Calculated properties

With HSE06 hybrid DFT, we obtain for an O vacancy in amorphous In-Ga-Zn oxide (In:Ga:Zn = 1:3:6) (154-atom sample no. 2, Fermi level at the conduction band minimum, against ½O2) (remark: a learned potential made the glass; not checked against measurements; corrected for the glass's own relaxation) a formation energy at the most stable site (charge +2) of 2.27 eV.
Calculations on the gas-phase reaction WHF5 → WF5 + H with PBE0-D3(BJ) (remark: not checked against measurements) yield a bond dissociation enthalpy at 298 K of 200.2 kJ/mol and a reaction entropy at 298 K and 1 bar of 131 J/(mol K).
Calculations on the gas-phase dissociative electron attachment e⁻ + TeMe(NHMe) → Te(NHMe) + CH3⁻ with r2SCAN-D4//ωB97X-D3(BJ) (remark: not checked against measurements) yield a thermochemical threshold energy at 0 K of 2.02 eV.
Calculations on the aqueous reaction HF + H10O7Si5 (SMILES O[Si]1(O)O[SiH2]O[SiH2]O[SiH2]O[SiH2]O1) → SiF(OH)2(OSiH2OSiH2OSiH2OSiH2OH) (purely implicit solvation in pure water, undissociated molecules at 1 M) with ωB97M-V/C-PCM//B3LYP-D4 (remark: checked against only a few measurements) yield a Gibbs energy of reaction at 25 °C of -8.6 kJ/mol.
Calculations on a 4-atom Au cluster on Rh(111) (lowest heaped or upright form) with DFT (PBEsol) yield a shortest Au-Au distance within the cluster of 2.67 Å, a shortest distance to a surface Rh atom of 2.61 Å, a net Bader charge on the cluster of -0.35 e, a net Hirshfeld spin moment on the cluster of 0.0 μB and an adhesion energy against the free cluster frozen in this shape (positive if bound) of 8.04 eV.
Calculations on the reaction H* + H* → H2(g) (recombinative desorption) with one atom from each of two neighbouring top atoms that aren't dimerised (GeH-H and GeH-H) on H-covered Si(001)-2×1, with its top two layers of Ge (2.36 nm² supercell) with r2SCAN+rVV10 (remark: not checked against measurements) yield a reaction energy (to the separated products) of -0.05 eV, a reaction energy (to the adsorbed products, before desorption) of -0.09 eV and a desorption energy of the gaseous product of 0.03 eV.
With r2SCAN-D4//ωB97X-D3(BJ), we obtain for electron-impact ion-pair formation from gas-phase FeF₂(CO)₂ producing FeF₂(CO)⁻ and CO⁺ (remark: not checked against measurements) a thermochemical threshold energy at 0 K of 12.39 eV.
Calculations on an O atom (bonded to 1 Ga and 2 Zn; 3.45 Å from the defect) at an O vacancy holding one H (charge +1; as H on metal; the missing O was bonded to 1 Ga and 3 Zn; nearest metals Ga at 1.8 Å, Zn at 2.1 Å, Zn at 2.3 Å, Zn at 2.8 Å and Zn at 2.9 Å) in amorphous InGaZnO₄ quenched at 270 K/ps with r2SCAN meta-GGA (remark: not checked against measurements; a learned potential made the glass; without the cell's charged background, about 0.2 eV higher per unit of positive charge; with the core hole its sign may differ) yield an initial-state O 1s binding-energy shift (relative to its element's mean in the defect-free film) of 0.22 eV and an initial-state O 1s binding-energy shift (relative to the same atom without the defect) of 0.06 eV.
With r2SCAN meta-GGA, we obtain for a Ga atom (bonded to 4 O; 2.68 Å from the defect) at interstitial H (charge -1; as H on metal; nearest metals Ga at 1.5 Å, Ga at 2.7 Å, Ga at 2.9 Å, Ga at 3.1 Å and Ga at 3.4 Å) in glassy Ga₂O₃ (remark: such values missed their lab check; a learned potential made the glass; usually not the lowest form at this charge) a quadrupole coupling C_Q of ⁷¹Ga of 22.4 MHz and a field-gradient asymmetry η of 0.65.
With r2SCAN+rVV10, we obtain for the reaction SnH4(g) → SnH3* + H* (dissociative adsorption) at the two atoms of one dimer (bare Si and bare Si) on otherwise saturated Cl/Si(001)-(2×1) surface (cell area 2.36 nm²) (remark: so low a frequency is only rough) a lower bound on the transition state's imaginary frequency of 27 cm-1.
With r2SCAN ΔSCF on r2SCAN+rVV10 geometries, we obtain for an O atom (in ClMoO2; bonded to Mo, and to Ir of the surface; one of 2 alike) of the adsorbed product of the step MoO2Cl2 → MoO2Cl* + Cl* on pristine Ir(111) (at a coverage of 0.98/nm²) (remark: not checked against measurements; the product may have lower forms) a core-level O 1s binding-energy shift (relative to O bonded to Mo in gaseous MoO2Cl2, after adding the adsorbate-free surface's work function) of -2.76 eV, an initial-state part of the O 1s shift (relative to O bonded to Mo in gaseous MoO2Cl2, after adding the adsorbate-free surface's work function) of 0.22 eV and a final-state (screening) part of the O 1s shift (relative to O bonded to Mo in gaseous MoO2Cl2, after adding the adsorbate-free surface's work function) of -2.98 eV.
With RPBE//rev-vdW-DF2, we obtain for the reaction Ru(tmm)* → Ru(CH2C(CH)CH2)* + H* on Al-terminated RuAl(100) (tmm: trimethylenemethane) (remark: the barrier may be too low, as DFT didn't follow the whole path) an activation barrier from the adsorbed reactant of 1.77 eV.